Calculations on the reaction RuO(OH)* + H* → RuO* + H2O* on Ru/Si-terminated CsCl-type RuSi(110) with r2SCAN+rVV10//rev-vdW-DF2 (remark: this method puts whole depositions too far uphill) yield a ΔE_r (each adsorbed species calculated separately) of 0.64 eV.
With rev-vdW-DF2 on r2SCAN+rVV10 geometries, we obtain for the reaction Si-Si + H2 → Si-H + H-Si of one molecule with one Si-Si bond in a-SiC:H with 42 at.% H (modeled as Si40C44H60) (on average for 3 bonds taken as representative) (remark: the same calculation in r2SCAN+rVV10 missed its lab check on reaction energies; the glass is a bond-switching model) an energy of the product minus that of the free molecule plus the empty glass of 0.78 eV.